Simulation summary

compound & space group & system & method & remark & result \\
\hline
adsorbate-free Co(0001) & - & surface Co atom (bonded to 9 Co, and to Mo of the adsorbate; 0.1 Å below the adsorbate-free surface's top heavy atom) beside intact adsorbed MoO2Cl2, adsorption density 1.19 nm⁻² & PBEsol ΔSCF on r2SCAN+rVV10 geometries & its lab check passed, but had no case like this; partly dissociated, with a bond stretched by over 18%; its calibration, in a metal, may not carry over; at best metastable, as a reacted form is lower; about the mean of a spin-split line & E$_{B}$(Co 2p3/2) (E$_{F}$ = 0, calibrated to one experimental line) 778.32 eV \\
O interstitial in an electrode/dielectric/electrode stack of (010)-oriented monoclinic HfO$_{2}$ between Mo(110) & - & in monoclinic HfO$_{2}$, 9.8 Å from the outermost electrode plane at interface 1, 9.4×10¹³ cm⁻² & LAK & one site in one model; the defect moves or rebonds away from this site; a lone defect's would differ; only one void was searched; not checked against measurements & formation energy with the electron reservoir at the electrode Fermi level and O$_{2}$ molecules as the atomic reservoir -2.02 eV \\
KAu$_{5}$ intermetallic & P6/mmm & at the r2SCAN equilibrium geometry & r2SCAN + Boltzmann transport with a constant relaxation time & this method missed its lab check on Hall coefficients for a constant mean free path & ordinary Hall coefficient for B ∥ a and ω$_{cτ}$ ≪ 1 at 295 K (R$_{H}$ < 0 for electrons) -0.671 ×10⁻¹⁰ m³/C; ordinary Hall coefficient R$_{0}$ in the low-field limit (T = 295 K, H ∥ c, negative for electrons) -3.28 ×10⁻¹⁰ m³/C; ordinary Hall effect (OHE) coefficient averaged over orientations at 295 K (weak field, negative for electrons) -1.54 ×10⁻¹⁰ m³/C \\
gas-phase reaction Y(NMe2)3 + NH3 → Y(NH2)(NMe2)2 + HNMe2 & - & - & PBE0-D3(BJ) & - & imaginary frequency of the transition state (absolute value) 1231 1/cm; d$_{TS}$(N-H), breaking bond 1.272 Å; d$_{TS}$(Y-N), breaking bond 2.339 Å; internuclear distance of the partially formed N-H bond in the activated complex 1.367 Å; internuclear distance of the partially formed Y-N bond in the activated complex 2.370 Å \\
RhAl intermetallic & Pm$\bar{3}$m & freestanding 0.21 nm (110) film, conduction along [1$\bar{1}$0] at 300 K, thickness of 1 atomic plane & RPBE on rescaled r2SCAN geometries & not checked against measurements & ballistic-limit G/W (chemical potential shift Δμ = -0.2 eV) 3.15 G₀/nm; ballistic-limit G/W (chemical potential shift Δμ = -0.1 eV) 3.20 G₀/nm; ballistic-limit G/W (chemical potential shift Δμ = +0.1 eV) 3.06 G₀/nm; ballistic-limit G/W (chemical potential shift Δμ = +0.2 eV) 2.97 G₀/nm \\
Mo(110) slab with a p(2×1) array of O adatoms in threefold-coordinated hollows (½ monolayer) & - & surface Mo atom (bonded to O, H and 10 Mo; 1.2 Å below the adsorbate-free surface's top heavy atom; one of 2 alike) beside reacted SiH3(NiPr2) (split into C6H16NSi (on O) and H (on Mo)), adsorption density 0.89 nm⁻² & r2SCAN+rVV10 & other products may be lower & interatomic distance between bonded Mo and O atoms 2.05 Å; interatomic distance between bonded Mo and H atoms 2.14 Å; length of the shortest molybdenum–molybdenum bond 2.60 Å; maximum Mo–Mo bond length 3.21 Å \\
Ni$_{2}$LaB$_{2}$C & I4/mmm & at the r2SCAN equilibrium geometry & HSE06 + Boltzmann transport with a constant mean free path & not checked against measurements & Δρ$_{⊥}$/ρ$_{0}$ (orbital, averaged over three axes, Bλ = 100 T·nm) 0.34 %; Δρ$_{⊥}$/ρ$_{0}$ (orbital, averaged over three axes, Bλ = 1000 T·nm) 17 %; orbital Δρ/ρ (B ∥ I, three-axis average, Bℓ = 100 T nm) 0.25 %; orbital Δρ/ρ (B ∥ I, three-axis average, Bℓ = 1000 T nm) 11 % \\
wurtzite AlN with In on 33.3% of the cation sites & - & (0001) film at -3% biaxial strain, one quasi-random Al32In16N48 cell, single domain & r2SCAN & not checked against measurements & stiffness coefficient C11 368 GPa; stiffness coefficient C12 164 GPa; stiffness coefficient C13 111 GPa; stiffness coefficient C33 399 GPa; stiffness coefficient C44 80 GPa \\
wet-etch step in which OH⁻(aq) cleaves the Si-Si bond of SiH$_{3}$-SiH$_{3}$ (cluster model of Si) & - & associative pathway, 3 additional explicit waters, etchant concentration 1 mol/L & LC-ωPBE-D3(BJ)/SMD//B3LYP-D4 & this method missed its lab check & overall free-energy barrier ΔG‡ (25 °C, largest climb from the reactants or any earlier minimum) 57.0 kJ/mol; decadic logarithm of the Eyring–Polanyi rate per bond in s⁻¹ at 25 °C with etchant at 1 mol dm⁻³ 2.8 \\
otherwise hydrogen-terminated Si(001) 2x1 surface & - & reaction SiH2Cl* + H* → SiH2* + HCl(g) (elimination from an adsorbed fragment; the group's Cl leaves with the other site's H) at the two atoms of one dimer (Ge-SiH2Cl and Ge-H), 2.36 nm² surface cell & transition-state theory on r2SCAN+rVV10 & not checked against measurements; a lower path may exist & lg(k/s⁻¹), path start → TS, at 400 °C -7.8; lg(k/s⁻¹), path start → TS, at 600 °C -2.9; lg(k/s⁻¹), path start → TS, at 800 °C 0.2; lg(k/s⁻¹), path start → TS, at 1000 °C 2.3 \\
OH-terminated amorphous HfO$_{2}$ (6.7 OH nm⁻²) & - & surface Hf atom (bonded to 6 O, and to Cl of the adsorbate; 3.1 Å below the adsorbate-free surface's top heavy atom) beside intact adsorbed HfCl4, adsorption density 0.84 nm⁻² & r2SCAN ΔSCF on r2SCAN+rVV10 geometries & its lab check passed, but had no case like this; one small patch, and a learned potential made the glass; less sure for a transition metal in a compound & Hf 4f7/2 CLS relative to the substrate component 0.56 eV; Hf 4f7/2 BE shift from the substrate line (initial-state part only) 0.53 eV; Hf 4f7/2 XPS shift due to final-state effects, measured from the substrate's own peak 0.03 eV \\
polar o-Hf$_{0.5}$Zr$_{0.5}$O$_{2}$ with 6.25% of the cations replaced by Ti & - & (111)-oriented film, ε = -3% (biaxial), one Hf$_{15}$Zr$_{15}$Ti$_{2}$O$_{64}$ special quasirandom structure, monodomain, x1 along the long cell axis, x3 along P referenced to fluorite & r2SCAN+rVV10 & not checked against measurements & stiffness coefficient C44 94 GPa; stiffness coefficient C55 105 GPa; stiffness coefficient C66 145 GPa \\
w-GaN with Be at 12.5% of the metal sites and charge-balancing vacancies at 4.17% of the N sites & - & 0 GPa, Ga$_{42}$Be$_{6}$N$_{46}$ quasirandom supercell, single configuration & r2SCAN & not checked against measurements & longitudinal acoustic velocity along c (open circuit) 8.10 km/s \\
amorphous SiO$_{2}$ surface with an OH density of 4.1 nm⁻² & - & reaction O-H* + Hf(NMe2)4 → O-Hf(NMe2)3* + HNMe2 (Hf(NMe2)4 = tetrakis(dimethylamido)hafnium) at a full inhibitor layer of butanoic acid (bound by nPrCOOH + OH* → C4H7O2* + H2O; 3.4 per nm²), supercell area 1.45 nm², p$_{gas}$ = 10 Pa & transition-state theory on rev-vdW-DF2//r2SCAN+rVV10 & not checked against measurements; an unconfirmed saddle; one patch of a glass that a learned potential made; the slab has a lower form; with estimated vibrations & activation energy for reaction out of the adsorbed state from the Arrhenius equation at 250 °C 1.41 eV; log10 of the first-order rate constant for reaction of the adsorbed species, in s⁻¹, at 250 °C -3.5; log10 of the back-reaction rate constant in s⁻¹ at 250 °C 4.3; lg of the reactive collision probability at the surface at 250 °C -16.5 \\
formation of the TiCl⁺/O⁻ ion pair in electron collisions with free TiOCl molecules & - & - & r2SCAN-D4//ωB97X-D3(BJ) & not checked against measurements & thermochemical threshold at 0 K 12.75 eV \\
amorphous InGaZnO_x (In/Ga/Zn molar ratio 1/2/1) & - & Ga atom (bonded to 4 O; 3.42 Å from the defect) at an O vacancy holding two H (charge 0; as two H on metals; the missing O was bonded to 1 Ga and 3 Zn; nearest metals Zn at 1.7 Å, Zn at 1.9 Å, Zn at 1.9 Å, Ga at 2.4 Å and In at 3.5 Å) & r2SCAN & such values missed their lab check; a learned potential made the glass; includes a lasting rearrangement of the glass & ⁷¹Ga quadrupolar coupling constant C_Q 13.2 MHz; electric-field-gradient (EFG) asymmetry η 0.80 \\
Al & Fm$\bar{3}$m & Ti–Ti solute pair (both atoms on Al lattice sites), cell with 108 lattice sites, actual separation 3.85 Å, nominal site separation 3.99 Å, 4 mutual host neighbours & PBEsol on rescaled r2SCAN geometries & the same calculation in r2SCAN missed its lab check on indium's pairs in Cu and Ag; takes r2SCAN's k-mesh correction, which is too large for this functional & E$_{b}$ (positive if bound) 0.126 eV \\
NH$_{2}$/NH-terminated β-Si$_{3}$N$_{4}$(0001) with 6.0 NH$_{2}$ nm⁻² and 6.0 NH nm⁻² & - & C atom (in C7H13HfN2; bonded to 3 H and N; one of 2 alike) of the adsorbed product of the step N-Hf(C5H5)(NMe2)2* + NH3 → N-Hf(C5H5)(NH2)(NMe2)* + HNMe2 (earlier: HfCp(NMe2)3 binds at N-H and loses NMe2 as HNMe2), adsorption density 0.67 nm⁻² & PBEsol ΔSCF on r2SCAN+rVV10 geometries & its lab check passed, but had no case like this; the product may have lower forms & C 1s binding energy (referenced to the vacuum level of the adsorbate-free surface, calibrated to one measured line) 289.67 eV \\
CrH(g) + e⁻ → Cr⁻(g) + H(g) & - & - & PBE0-D3(BJ)//ωB97X-D3(BJ) & not checked against measurements & thermochemical threshold at 0 K 1.75 eV \\
amorphous Al$_{2}$O$_{3}$ surface with an OH density of 7.2 nm⁻² & - & reaction Hf(OiPr)4 → Hf(OiPr)3* + OiPr* (Hf(OiPr)4 = tetraisopropoxohafnium), 2.22 nm² supercell & rev-vdW-DF2//r2SCAN+rVV10 & r2SCAN+rVV10 missed its lab check on barriers; a higher saddle may lie on the way; an unconfirmed saddle; includes a surface proton's move; one patch of a glass that a learned potential made; other bonds change too; the saddle may be that of another motion; the slab has a lower form & energy barrier with respect to the adsorbed state 0.16 eV \\
gaseous BH2OC(CH3)(CHC(CH3)(O)) & - & p = 10 Pa, p(N$_{2}$) = 100 Pa & unimolecular rate theory on ωB97M(2)//PBE0-D3(BJ) & the same calculation in ωB97M-V missed its lab check on main-group rates; faster routes may be missing & log10 of the upper-bound overall first-order rate of one-step unimolecular decomposition in s⁻¹ at 100 °C -18.8; log10 of the upper-bound overall first-order rate of one-step unimolecular decomposition in s⁻¹ at 200 °C -11.3; log10 of the upper-bound overall first-order rate of one-step unimolecular decomposition in s⁻¹ at 300 °C -6.4; log10 of the upper-bound overall first-order rate of one-step unimolecular decomposition in s⁻¹ at 400 °C -3.0; temperature for an upper-limit total one-step unimolecular decomposition rate of 0.01 s⁻¹ 435 °C \\
indium gallium zinc oxide (InGaZnO$_{4}$) & P2/m & nitrogen replacing oxygen (N$_\text{O}$), ordered-cation model, O site with local environment Ga×2, Zn×2, mean 1.99 Å, N↑ − N↓ equivalent to 2 μB at q = +3 and 1 μB at q = +2 & HISS & one charge is never the lowest (negative U); the spin is unsure; an unsure charge correction; this method missed its lab check & trap level E$_{t}$ − E$_{v}$ (+3/+2) 1.57 eV; trap depth E$_{c}$ − E$_{t}$ (+3/+2) 2.47 eV \\
clean RuAl(110) slab & - & surface Ru atom (bonded to H, 6 Al and 4 Ru, and to S of the adsorbate; 0.2 Å above the adsorbate-free surface's top heavy atom) beside reacted BuSH (split into C4H9S (on Ru) and H (on Ru)), adsorption density 1.00 nm⁻² & r2SCAN+rVV10 & other products may be lower & interatomic distance between bonded Ru and H atoms 1.78 Å; shortest Ru–Al bond length 2.61 Å; longest Ru–Al bond 2.74 Å; length of the shortest ruthenium–ruthenium bond 2.95 Å; maximum Ru–Ru bond length 3.12 Å; distance from surface Ru to the bonded S atom of the adsorbate 2.32 Å \\
gas-phase dissociative electron attachment e⁻ + GeH2(NMe2) → GeH2 + NMe2⁻ & - & - & ωB97M-V//ωB97X-D3(BJ) & not checked against measurements & thermochemical threshold at 0 K 1.54 eV \\
O vacancy with added H and F near the interface of amorphous Al$_{2}$O$_{3}$ on amorphous InGaZn$_{4}$O$_{7}$ & - & depth in a-Al$_{2}$O$_{3}$ = 0.1 Å, relative to interface 1 & r2SCAN & one site in one model; this method missed its lab check & O-H bond distance, charge state +2 0.976 Å; O-H stretch harmonic vibrational frequency in the +2 charge state 3548 1/cm; anharmonic O-H stretch wavenumber, charge state +2 3342 1/cm; harmonic O–D stretching frequency, charge state +2 2583 1/cm; anharmonic O-D stretch wavenumber at charge state +2 2473 1/cm \\
homoepitaxial Pt adatom on Pt(111) & - & - & r2SCAN+rVV10 & this method missed its lab check on metal adatoms; the program warned about an electronic state & adsorption energy referenced to the isolated gas-phase atom (negative if bound) -4.844 eV \\
HfSiO$_{4}$ & I4$_{1}$/amd & phosphorus replacing silicon (P$_\text{Si}$), 0 charge state, S = 1/2, symmetry close to C2 & DD-PBE0 on HSE06 geometries & this charge is never the stable one & summed spin population Σρ(Hf) 0.04 electrons; summed spin population Σρ(O) 0.47 electrons; summed spin population Σρ(P) 0.48 electrons; summed spin population Σρ(Si) 0.01 electrons \\
SrTiO$_{3}$ (perovskite, 4 f.u.) with Ta-for-Ti substitution (×2) and Sr vacancy (×1) & - & most stable configuration found, fully relaxed, C2 symmetry, pseudocubic a ≤ b ≤ c & LDA & not checked against measurements; the cell is polar, so this may be a frozen ferroelectric's response; omits the quantum motion that keeps real SrTiO3 non-polar; includes local shifts around the defects & ionic polarisation (point-charge model, formal valences) 4.0 μC/cm2 \\
beta-Ga$_{2}$O$_{3}$ & - & hafnium replacing gallium (Hf$_\text{Ga}$), octahedral Ga site, +1 charge state & HSE06 & - & Hf self-force constant along the softest principal axis 20.9 eV/Å²; on-site force constant of Hf along the intermediate principal axis 26.7 eV/Å²; on-site force constant of Hf along the stiffest direction 30.1 eV/Å² \\
PdAl intermetallic & P2$_{1}$3 & (110) slab, outer planes as cut: AlPd/Pd/Pd/AlPd at depths of 0.0/0.7/1.0/1.7 Å & rev-vdW-DF2 & not checked against measurements & WF 4.69 eV \\
aqueous cleavage of the Si-H bond of Si(SiH3)3-H (a cluster model of silicon) by OH⁻ with N(CH3)4⁺ & - & associative mechanism, 3 additional explicit waters, preformed etchant complex at 1 mol/L & ωB97M-V/SMD//B3LYP-D4 & this method missed its lab check & gas-phase electronic contribution to ΔG‡ at 25 °C -28.4 kJ/mol; continuum solvation correction ΔΔG_solv to the free-energy barrier at 25 °C 56.7 kJ/mol; vibrational zero-point term in the activation Gibbs energy at T = 25 °C -8.1 kJ/mol; thermal enthalpy contribution to the Gibbs free energy of activation at 25 °C 0.5 kJ/mol; −TΔS‡ at 25 °C 54.2 kJ/mol \\
SiBr$_{4}$ on the bare (101) surface of anatase TiO$_{2}$ & - & coverage 0.86 per nm², reacted: split into SiBr3 (on O and Ti) and Br (on Ti), 1 Br-Si bond opened & HSE06-D3//r2SCAN+rVV10 & not checked against measurements; other products may be lower & reaction energy for chemisorption from the gas, with reaction at the surface (negative = exothermic) -1.95 eV \\